| formula | system | functional | remark | result |
|---|---|---|---|---|
| the gas-phase dissociative ionization e⁻ + Pt(OH)(dmap) → Pt(dmap)⁺ + OH + 2 e⁻ | dmap: 1-dimethylamino-2-propoxo | ωB97M-V//ωB97X-D3(BJ) | not checked against measurements | thermochemical threshold at 0 K 10.29 eV |
| amorphous InGaZnO4 of low density (4.75 g/cm³) | In atom (neighbours O at 2.07, 2.10, 2.11, 2.23, 2.41 and 2.54 Å; nearest metal In at 3.13 Å; 5.54 Å from the defect) at an O vacancy holding one H (charge 0; as H on metal; the missing O was bonded to 3 In; nearest metals In at 2.3 Å, In at 2.3 Å, In at 3.0 Å, Zn at 3.2 Å and Ga at 3.2 Å) | LAK on r²SCAN geometries | a learned potential made the glass; this form is never the stable one in HSE06 | local s spin magnetization inside the PAW sphere 0.002 electrons; p-projected spin density integrated over the atomic PAW sphere -0.001 electrons; atomic d spin population ρ_d within the PAW radius 0.000 electrons |
| 2H-WSe2 | Cl incorporated on the Se sublattice paired with H in an interstitial position (Cl_Se–H_i), 2H polytype, at the measured lattice, charge 0, Cs symmetry, local vibrational mode: the highest of 3, mainly a stretch of W-H | RPBE | - | mode frequency (harmonic) 2299 cm-1 |
| aqueous cleavage of the Si-Ge bond of Si(OH)-Ge at a corner of a ten-atom cage cut from silicon and capped with H, as on a (111) face, with Si elsewhere (a cluster model of SiGe) by F⁻ | explicit solvation by 3 further H2O, 1 mol dm⁻³ etchant, by an associative mechanism | ωB97M-V/C-PCM//B3LYP-D4 | this method missed its lab check | relative Gibbs energy of the pre-reactive complex (25 °C, separated reactants as zero) 21.0 kJ mol⁻¹; ΔG of TS1 for Si-F bond formation at 25 °C with respect to the separate reactants 36.5 kJ mol⁻¹; relative Gibbs energy of intermediate 1 (adduct, 25 °C, separated reactants = 0) 12.5 kJ mol⁻¹; relative Gibbs energy ΔG of INT2 (bond cleaved, incoming group bound to the central atom, 25 °C, separated reactants as zero) 12.5 kJ mol⁻¹; free energy of the H-transfer transition state TS3 relative to the isolated reactants at 25 °C 46.2 kJ mol⁻¹; Gibbs free energy change from the separated reactants to the product complex at 25 °C -25.8 kJ mol⁻¹ |